DFT results

Crystal  Symmetry  Case  Method  Remark  Result
wurtzite AlN with 16.7% Fe on the cation sublattice  -  stress-free, Al40Fe8N48 SQS supercell, one configuration  r²SCAN+rVV10  this method missed its lab check; an electronic state is unsure  electromechanical coupling kt² 5.5 %
gas-phase reaction Ir(Me-amd)(C2H4)2 + NH3 → Ir(NH2)(C2H4)2 + HMe-amd  -  Me-amd: N,N'-dimethylacetamidinato  transition-state theory on r²SCAN-D4//PBE0-D3(BJ)  not checked against measurements; the saddle lies below the separated products; the reactants first form a complex; the barrier from the reactants' complex may be much higher  log10 of the rate per molecule in s⁻¹ under 100 Pa of the co-reactant (200 °C) -6.0; log10 of the rate per molecule in s⁻¹ under 100 Pa of the co-reactant (300 °C) -3.4; log10 of the rate per molecule in s⁻¹ under 100 Pa of the co-reactant (400 °C) -1.5
β-Ga2O3  No. 12  N_O, C1-symmetric defect at the 3-fold O site, q = +2  RPBE at r²SCAN's lattice  -  bond length N-O (at the defect) 1.369 Å
HI on an unpassivated Ge(100) wafer surface, p(2×2) with buckled dimers  -  coverage 0.78 per nm², reacted: split into I (on Ge) and H (on Ge), 1 I-H bond opened  HSE06-D3//r²SCAN+rVV10  the same calculation in r2SCAN+rVV10 missed its lab check  reactive adsorption energy from the gas (negative if exothermic) -2.35 eV
adsorbed cyclo[CH(Si)CHCHCHCH] species on (011)-oriented, silicon-terminated RhSi (isostructural with MnP, axes chosen so that b < a < c)  -  -  RPBE//rev-vdW-DF2  the same calculation in rev-vdW-DF2 missed its lab check  formation energy (against SiH4(g), CH4(g) and H2(g)) 6.27 eV
monoclinic HfO2  P21/c  F on O's site next to a vacancy of O, on the O site with 3 Hf neighbours at a mean 2.08 Å and the O site with 3 Hf neighbours at a mean 2.08 Å, net spin 1 μB at charge +2 and 0 μB at charge +1, in a metastable form at charge +1  HSE06 + one-dimensional multiphonon theory  the pair isn't bound at some charges; other routes probably dominate; such values missed their lab check badly, and real capture can be far faster  direct multiphonon capture cross-section at 300 K (electron capture at charge +2) 5.8e-17 cm²; direct multiphonon capture cross-section at 150 K (electron capture at charge +2) 4.3e-17 cm²; direct multiphonon capture cross-section at 450 K (electron capture at charge +2) 8.6e-17 cm²; direct multiphonon capture coefficient at 300 K (electron capture at charge +2) 5.4e-10 cm³/s; activation energy of the capture cross-section near 300 K (electron capture at charge +2) 0.02 eV
amorphous mixed oxide of indium, gallium and zinc in the atomic proportions 5:1:3  -  In atom (bonded to 5 O; 3.42 Å from the defect) at an O vacancy (charge +2; the missing O was bonded to 3 In and 1 Ga; nearest metals In at 2.3 Å, In at 2.3 Å, Ga at 2.5 Å, In at 2.6 Å and In at 3.4 Å)  LAK on r²SCAN geometries  such values missed their lab check, which had only other elements; a learned potential made the glass  quadrupole coupling C_Q of ¹¹⁵In -370 MHz
reaction Ru(CH3C(CH)C(CH2)CH3)* → Ru* + CH3C(CH)C(CH2)CH3* on Ru/Si-terminated CsCl-type RuSi(110)  -  -  harmonic transition-state theory on rev-vdW-DF2  this method missed its lab check on barriers; a much lower path may exist; an earlier saddle may be higher; only an estimate, as no saddle converged  log10 of the forward rate constant in s⁻¹ (200 °C) -6.6; log10 of the forward rate constant in s⁻¹ (300 °C) -3.3; log10 of the forward rate constant in s⁻¹ (400 °C) -1.0; log10 of the backward rate constant in s⁻¹ (300 °C, per site at unit coverages) 6.1
interstitial H in amorphous In-Ga-Zn oxide (In:Ga:Zn = 2:1:3)  -  162-atom sample no. 3, Fermi level at the conduction band minimum, against ½H2  r²SCAN  a learned potential made the glass; not checked against measurements; includes a lasting rearrangement of the glass  formation energy at the most stable site (charge -1, as a hydroxyl beside two trapped electrons) 0.31 eV
wurtzite GaN  No. 186  P_N-Va_N associate, charge 0, spin 1/2, about Cs symmetry, nucleus: N with 4 Ga at 1.93 to 1.97 Å, 4.69 Å from the atom with the most spin  HSE06  -  isotropic ¹⁴N hyperfine coupling a 29.8 MHz; axial ¹⁴N hyperfine coupling b (A∥ = a + 2b) 3.67 MHz; quadrupole coupling eQVzz/h of ¹⁴N -0.15 MHz; field-gradient asymmetry η 0.40; net spin on the atom (in its Voronoi cell) 0.078 electrons; net s spin on the atom (in its PAW sphere) 0.010 electrons
Si4O5N2/Si(001)  -  Si dangling bond (backed by three Si, a centre of the Pb family) near the interface, 0.9 Å into the Si from interface 1, total charge -1, reaction: Si-H + H in a bond of the channel → bare Si + H2  r²SCAN  one path at one site in one model; the bonds that change differ from those named; the same calculation in HSE06 missed its lab check  forward barrier 0.64 eV; reverse barrier 0.22 eV; reaction energy (final less initial state) 0.42 eV
Zn in place of one Al atom 2.2 Å below the Al/Rh-terminated RhAl(110) surface  -  -  r²SCAN+rVV10 on rescaled rev-vdW-DF2 geometries  the same calculation in rev-vdW-DF2 missed its lab check on pure metals  substitution energy (Zn taken from solid Zn, Al returned to solid Al) 1.30 eV; segregation energy (from the like site 4.3 Å deep, negative if this site is favored) 0.17 eV
Si(100)-(2×1):NH2,H (one pair per dimer, NH2 confined to one side of the dimer row)  -  inhibitor layer of butanethiol (bound by BuSH + NH2* → C4H9S* + NH3), 1.18 nm² periodic slab model  HSE06-D3(BJ)//r²SCAN+rVV10  r2SCAN+rVV10 missed its lab check on layers' densities and losses; this layer may not form  reaction energy per added molecule (from 0 to 0.8 per nm²) -0.77 eV; reaction energy per added molecule (from 0.8 to 1.7 per nm²) -0.85 eV; reaction energy per added molecule (from 1.7 to 2.5 per nm²) -0.64 eV; reaction energy per added molecule (from 2.5 to 3.4 per nm²) -0.59 eV
amorphous In-Ga-Zn oxide (In:Ga:Zn = 1:2:1)  -  In atom (neighbours O at 2.08, 2.10, 2.15, 2.16 and 2.18 Å; nearest metal In at 3.04 Å; 2.23 Å from the defect) at an O vacancy (charge +1; the missing O was bonded to 2 In, 1 Ga and 1 Zn; nearest metals Zn at 2.1 Å, In at 2.2 Å, In at 2.3 Å, Ga at 2.5 Å and In at 3.3 Å)  LAK on r²SCAN geometries  not checked against measurements; a learned potential made the glass; the isotropic part lacks core polarization; this form is never the stable one in HSE06  isotropic ¹¹⁵In hyperfine coupling 220 MHz; principal ¹¹⁵In hyperfine value (smallest in size) 208 MHz; principal ¹¹⁵In hyperfine value (middle in size) 211 MHz; principal ¹¹⁵In hyperfine value (largest in size) 242 MHz
BHI* dissociation to BI* + H* at the (110) surface of molybdenum  -  -  RPBE//rev-vdW-DF2  not checked against measurements  reaction energy (each species adsorbed separately) -0.06 eV
O-covered hcp Ru(10-10), 16.3 O atoms nm⁻², random deposition followed by annealing  -  mean of 2 samples, cut with its top layer 0.78 Å above the next, 92 Å² surface cell  PBEsol + Boltzmann transport  the same calculation in r2SCAN missed its lab check  diffuseness 1 - p of electron scattering (share of drift momentum lost, 0 if specular) 0.774; added resistivity times thickness per surface of a thick film (averaged over current directions) 5.25 μΩ cm nm; added resistivity times thickness per surface of a thick film (current along [1-210]) 7.10 μΩ cm nm; added resistivity times thickness per surface of a thick film (current along [0001]) 3.40 μΩ cm nm